Simulation summary

GdAu (Cmcm) by r2SCAN → mean Bader atomic volume of gadolinium 18.6 Å3, mean Bader atomic volume of gold 30.4 Å3
Sc3ZrSn2N2 (P3m1) by r2SCAN → mean Bader atomic volume of scandium 10.7 Å3, mean Bader atomic volume of zirconium 14.9 Å3, mean Bader atomic volume of tin 29.9 Å3, mean Bader atomic volume of nitrogen 14.5 Å3
RbFeS2 (Immm) by r2SCAN+rVV10 → mean Bader atomic volume of rubidium 27.9 Å3, mean Bader atomic volume of iron 11.4 Å3, mean Bader atomic volume of sulfur 32.2 Å3
MgPt (P4/mmm) by r2SCAN → mean Bader atomic volume of magnesium 5.1 Å3, mean Bader atomic volume of platinum 25.8 Å3
WMoB2 (Pmc2_1) by r2SCAN → mean Bader atomic volume of tungsten 13.0 Å3, mean Bader atomic volume of molybdenum 12.3 Å3, mean Bader atomic volume of boron 8.0 Å3
SrCuAg (P-6m2) by r2SCAN → mean Bader atomic volume of strontium 20.2 Å3, mean Bader atomic volume of copper 23.7 Å3, mean Bader atomic volume of silver 29.2 Å3
C13H13N3O6 (P-1) by r2SCAN+rVV10 → mean Bader atomic volume of carbon 8.4 Å3, mean Bader atomic volume of hydrogen 5.6 Å3, mean Bader atomic volume of oxygen 16.7 Å3, mean Bader atomic volume of nitrogen 9.3 Å3
Ti2MnCoPt2Ga2 (P-4m2) by r2SCAN → mean Bader atomic volume of titanium 9.6 Å3, mean Bader atomic volume of manganese 12.7 Å3, mean Bader atomic volume of cobalt 13.3 Å3, mean Bader atomic volume of platinum 21.8 Å3, mean Bader atomic volume of gallium 13.0 Å3
SmAuIn (P-62m) by r2SCAN → mean Bader atomic volume of samarium 19.4 Å3, mean Bader atomic volume of gold 28.2 Å3, mean Bader atomic volume of indium 23.2 Å3
BaPd2Sn3 (C2/m) by r2SCAN → mean Bader atomic volume of barium 26.6 Å3, mean Bader atomic volume of palladium 23.2 Å3, mean Bader atomic volume of tin 24.7 Å3
Ca2NiZn3Ge4 (P-4m2) by r2SCAN → mean Bader atomic volume of calcium 14.1 Å3, mean Bader atomic volume of nickel 16.0 Å3, mean Bader atomic volume of zinc 16.4 Å3, mean Bader atomic volume of germanium 22.4 Å3
Ag5BiSe4 (C2/m) by r2SCAN → mean Bader atomic volume of silver 20.2 Å3, mean Bader atomic volume of bismuth 23.0 Å3, mean Bader atomic volume of selenium 26.6 Å3
BaZnGa (P-6m2) by r2SCAN → mean Bader atomic volume of barium 30.5 Å3, mean Bader atomic volume of zinc 25.5 Å3, mean Bader atomic volume of gallium 29.9 Å3
TiCuSn (I4/mmm) by r2SCAN → mean Bader atomic volume of titanium 12.1 Å3, mean Bader atomic volume of copper 14.5 Å3, mean Bader atomic volume of tin 25.2 Å3
Sr5SbP2 (I4/mcm) by r2SCAN+rVV10 → mean Bader atomic volume of strontium 22.1 Å3, mean Bader atomic volume of antimony 60.2 Å3, mean Bader atomic volume of phosphorus 38.6 Å3
Sr3AgF7 (Cmcm) by r2SCAN → mean Bader atomic volume of silver 22.0 Å3, mean Bader atomic volume of strontium 17.1 Å3, mean Bader atomic volume of fluorine 15.7 Å3
KAg2PS4 (I-42m) by r2SCAN → mean Bader atomic volume of potassium 20.1 Å3, mean Bader atomic volume of silver 22.3 Å3, mean Bader atomic volume of phosphorus 10.4 Å3, mean Bader atomic volume of sulfur 26.6 Å3
K4Al3Si3O12Cl sodalite by r2SCAN → mean Bader atomic volume of potassium 20.3 Å3, mean Bader atomic volume of aluminum 3.5 Å3, mean Bader atomic volume of silicon 2.8 Å3, mean Bader atomic volume of oxygen 18.9 Å3, mean Bader atomic volume of chlorine 41.8 Å3
LaPd8Ga4 (I4/mmm) by r2SCAN → mean Bader atomic volume of lanthanum 19.5 Å3, mean Bader atomic volume of palladium 17.6 Å3, mean Bader atomic volume of gallium 12.4 Å3
Na3CrV3S8 (R3m) by r2SCAN → mean Bader atomic volume of sodium 9.0 Å3, mean Bader atomic volume of chromium 9.6 Å3, mean Bader atomic volume of vanadium 9.4 Å3, mean Bader atomic volume of sulfur 26.8 Å3
Y6AgTe5 (C2/m) by r2SCAN+rVV10 → mean Bader atomic volume of silver 38.1 Å3, mean Bader atomic volume of yttrium 17.2 Å3, mean Bader atomic volume of tellurium 40.7 Å3
Si (Pbam) by r2SCAN → mean Bader atomic volume of silicon 20.9 Å3
Na2Ni(SeO4)2·2H2O (P-1) by r2SCAN+U → mean Bader atomic volume of sodium 8.6 Å3, mean Bader atomic volume of nickel 8.9 Å3, mean Bader atomic volume of hydrogen 1.5 Å3, mean Bader atomic volume of selenium 8.2 Å3, mean Bader atomic volume of oxygen 15.3 Å3
La6YTe8 (Fm-3m) by r2SCAN+rVV10 → mean Bader atomic volume of lanthanum 24.4 Å3, mean Bader atomic volume of yttrium 17.5 Å3, mean Bader atomic volume of tellurium 45.5 Å3
CuAg14In (Amm2) by r2SCAN → mean Bader atomic volume of copper 14.3 Å3, mean Bader atomic volume of silver 17.4 Å3, mean Bader atomic volume of indium 17.8 Å3
KLiYCl5 (C2/c) by r2SCAN+rVV10 → mean Bader atomic volume of potassium 22.5 Å3, mean Bader atomic volume of lithium 3.7 Å3, mean Bader atomic volume of yttrium 13.9 Å3, mean Bader atomic volume of chlorine 36.1 Å3
TiNbAu (P2_1/m) by r2SCAN → mean Bader atomic volume of titanium 11.6 Å3, mean Bader atomic volume of niobium 18.7 Å3, mean Bader atomic volume of gold 21.5 Å3
La2Ni3InSi4 (P-4m2) by r2SCAN → mean Bader atomic volume of lanthanum 20.3 Å3, mean Bader atomic volume of nickel 15.1 Å3, mean Bader atomic volume of indium 18.8 Å3, mean Bader atomic volume of silicon 17.2 Å3
NiCu3 (R-3m) by r2SCAN → mean Bader atomic volume of nickel 11.4 Å3, mean Bader atomic volume of copper 11.1 Å3
CrGa3 (P4_2/mnm) by r2SCAN → mean Bader atomic volume of chromium 12.1 Å3, mean Bader atomic volume of gallium 18.2 Å3
Ce4CNH2 (P2/m) by r2SCAN → mean Bader atomic volume of cerium 22.1 Å3, mean Bader atomic volume of carbon 16.2 Å3, mean Bader atomic volume of nitrogen 14.0 Å3, mean Bader atomic volume of hydrogen 9.5 Å3
Y3Te2S (C2/m) by r2SCAN+rVV10 → mean Bader atomic volume of yttrium 16.7 Å3, mean Bader atomic volume of tellurium 39.2 Å3, mean Bader atomic volume of sulfur 28.4 Å3